CH3CH2OH-based thermal ALD of ruthenium from [Ru(η⁵-2,4-Me2C5H5)2] on Ru(0001), doses: 10 Pa for 2 s then 100 Pa for 10 s, with 5 s purges, dmpd: 2,4-dimethylpentadienyl by a mean-field microkinetic model on RPBE//rev-vdW-DF2 (worse than guessing on published processes) (remark: this model missed its lab check; the model has no sink for the precursor's carbon, so any that stays limits growth; no growth of Ru; that may be false, as this functional puts deposition too far uphill) -> net Ru growth per cycle (100 °C) 0.00 atoms/nm², net Ru growth per cycle (200 °C) 0.00 atoms/nm², net Ru growth per cycle (300 °C) 0.00 atoms/nm², net Ru growth per cycle (400 °C) 0.00 atoms/nm²